Calculated properties

At the ωB97M-V//r2SCAN+rVV10 level, the reaction [C2H3O2]* + RuCp2 → C5H5* + [C2H3O2]Ru(C5H5) (RuCp2 = bis(cyclopentadienyl)ruthenium) at a full inhibitor layer of acetic acid (bound by AcOH + OH* → C2H3O2* + H2O; 3.4 per nm²) on amorphous SiO2 with 4.1 OH per nm² (1.45 nm² cell) (remark: not checked against measurements; from a constrained structure, not a true saddle; one patch of a glass that a learned potential made; the slab has a lower form) shows a transition-state energy (relative to the separated reactants) of 3.35 eV and an activation barrier (from the adsorbed state) of 4.10 eV.